First-principles data

Within PBEsol+SOC, a 2D slab of TiGePTe2 (under an in-plane biaxial strain of -1%) is found to have a density of states N(E) averaged over approximately EF ± 0.2 eV of 0.489 states/eV per atom. Within DFT-PBEsol, wurtzite mercury(II) telluride (input geometry: Cmc2_1, No. 36) is found to have a calculated VBM–CBM gap of 0.00 eV. As measured, HgTe (F-43m) has a band gap of 0.0 eV (300 K). Nb (Im-3m) was studied in DFT (LDA) (remark: doubtful), where its density of states N(E) averaged over approximately EF ± 0.2 eV equals 1.437 states/eV per atom. Within PBE+D3(BJ), W2SSe3 (P-6m2) is found to have a volume of 19.2 Å3/atom.